1. L12-ordered Fe3Pt, (311)-oriented surface, 6.6 Å slab: r2SCAN+rVV10 electronic density of states near the Fermi level (within about 0.2 eV) 0.824 states/eV per atom, spin polarisation near the Fermi level -67.46 %, highest spin moment of any atom 3.276 Bohr magnetons
2. In4NP3 (P3m1, no. 156), (11-20)-oriented surface, 6.0 Å slab: DFT-HSE06 calculated minimum vertical band gap 1.714 eV
3. C5Ta3TiV (R3m, no. 160), neutral vanadium on the Ti site, supercell size: 40 atoms: DFT-r2SCAN mean radial displacement of the defect's first coordination shell (positive outward) -0.017 Å, maximum atomic displacement in the host lattice 0.098 Å
4. SnGe4Si (P3m1), As substituting for Ge (next to 1 Si and 3 Sn), 1 in 16: SCAN (remark: doubtful: it includes the strain energy of another functional's geometry) substitutional energy 0.08 eV
5. Ba4Sr3CaTe8 (R-3m): DFT-r2SCAN crystal density 4.841 g cm⁻³, mean NN distance 3.376 Å, lattice parameter a 9.681 Å, cell length c 23.75 Å, average distance between Sr and its 6 nearest neighbours 3.368 Å, average distance between Ca and its 6 nearest neighbours 3.312 Å
6. S3Sc2Zr (P63/mmc, no. 194), neutral S vacancy (next to 3 Sc and 3 Zr), supercell size: 36 atoms: DFT-PBEsol electronic density of states near the Fermi level (within about 0.4 eV) 0.499 states/eV per atom
7. CrIr3 (P63/mmc), (0001) surface, 4.3 Å film: DFT-PBEsol work function Φ 5.34 eV
8. Cu2NiSr (R-3m, no. 166), (10-10)-oriented surface, 4.7 Å slab: r2SCAN+rVV10 work function Φ 3.20 eV
9. MnCuGa (P-62m), (10-10) surface, 14.1 Å film: r2SCAN+rVV10 (remark: doubtful: it includes the strain energy of another functional's geometry) surface formation energy 1.60 J m⁻²
10. Ti2TaGe2 (P4/mbm): PET-OMAD-S (machine-learned potential) VRH shear modulus G 90.42 GPa, modulus of elasticity (Hill average) 226.3 GPa, elastic stiffness coefficient c11 289.1 GPa, elastic stiffness coefficient c12 108.8 GPa, elastic stiffness coefficient c13 94.72 GPa, elastic stiffness coefficient c33 210.9 GPa
11. plutonium oxyfluoride (PuOF) (P4/nmm, no. 129): r2SCAN+SOC highest spin moment of any atom 4.815 Bohr magnetons, maximum absolute local orbital moment 1.272 Bohr magnetons
12. baddeleyite-type titanium dioxide (P21/c, no. 14), (010)-oriented surface, 4.9 Å slab: DFT-PBEsol EA 3.82 eV [expt.: TiO2 (phase not stated): electron affinity = 4.1 eV]
13. HfIn2 (I41/amd, no. 141), (001)-oriented surface, 20.1 Å slab: DFT-HSE06 calculated VBM–CBM gap 0.00 eV
14. BaCo2N2, (101) slab, ~8 Å thick, indexed on the ordered crystal's axes, outermost Co replaced by Fe: WC work function Φ 2.73 eV
15. TaNb2W5 (I4/mmm): r2SCAN+SOC electronic density of states near the Fermi level (within about 0.4 eV) 0.509 states/eV per atom
16. AlPd4ZnZr2 (P-3m1, no. 164), (10-10)-oriented surface, 7.4 Å slab: vdW-DF3-opt2 electronic density of states near the Fermi level (within about 0.2 eV) 0.603 states/eV per atom